Computed values

HSE06 + spin-orbit coupling predicts that the interface of Al0.0625Ga0.9375As0.5625Sb0.4375 with In0.25Al0.5625Ga0.1875As, coherently strained to (001)-oriented InP has an electron barrier from the first layer into the second of 0.160 eV, a hole barrier from the first layer into the second of 0.563 eV, a calculated first layer's gap of 0.764 eV and a calculated second layer's gap of 1.49 eV. DFT (PBEsol) gives CaBe2N2 in I4/mcm a calculated least direct gap of 2.54 eV. r2SCAN with HSE06 band edges predicts that PdIn on a BeTe (110) substrate (remark: this method failed a lab check: a barrier's change between two contacts on one III–V crystal; this method failed a lab check: a barrier's change between two nitrides or other such compounds on Si or Ge) has an electron barrier of 1.94 eV and a hole barrier of 0.464 eV. r2SCAN+rVV10 gives bcc Cs (110) on cubic HfB12 (100), lattice match 2 a work of separation of 1.07 J/m², a shortest distance across of 3.18 Å and a contact potential of -2.70 eV. r2SCAN+rVV10 with HSE06 band edges predicts that P2/c InTaO4(010) on P63mc GaN(10-10) has a valence offset (film less substrate) of -2.15 eV and a conduction offset (film less substrate) of 0.00811 eV. DFT (r2SCAN) predicts that Ti4C3N in R-3m (partner: MgO(001)) has a work of adhesion to MgO(001) by r2SCAN of 1.93 J/m², a wetting ratio with MgO(001) by r2SCAN of 0.58 and an energy of the interface with MgO(001) by r2SCAN of 0.83 J/m². DFT (r2SCAN) gives BiMgZnInO6 in R3 a shear modulus of 62 GPa and a Young's modulus of 164 GPa. DFT (r2SCAN) gives Ca4Ag4Au2O9 in P-3 (no spin) a volume of 14.8 Å³/atom. DFT (r2SCAN) predicts that RhVO4 in I4_1md has a magnetic moment of 0.00 μB/atom. DFT (r2SCAN) predicts that ScHf3N4 in Pm-3m has a density of 11.49 g/cm³, an energy above competing phases of 7 meV/atom, a cohesive energy of 7.29 eV/atom and a states at Fermi level of 0.26 per eV per atom. r2SCAN+rVV10 gives NiAs-type RhTe (10-10) on orthorhombic AlGaN2 (100) [wurtzite (11-20)] (remark: this method failed a lab check: work of separation) a work of separation of 0.809 J/m². r2SCAN+rVV10 gives V2C (111) with a Mo (110) overlayer a work of separation of 4.53 J/m², a work of adhesion (at most twice the metal's surface energy) of 4.53 J/m², a contact angle of 69.8 degrees and a spacing of 1.59 Å. r2SCAN+rVV10 predicts that cubic ZrN (100) on cubic GaN (100) has a shortest distance across of 2.23 Å and an interface dipole of -5.18 eV. r2SCAN+rVV10 predicts that Fm-3m Li2S(110) on R-3m RbErS2(10-14), fit 2 has a work of separation of 0.730 J/m², a shortest distance across of 2.39 Å and an interface dipole of 0.624 eV. DFT (r2SCAN) gives Lu3InO in Pm-3m a magnetic moment of 0.00 μB/atom. r2SCAN+rVV10 gives bct In (101) on hexagonal GaN (0001)A, lattice match 3 a shortest distance across of 2.17 Å.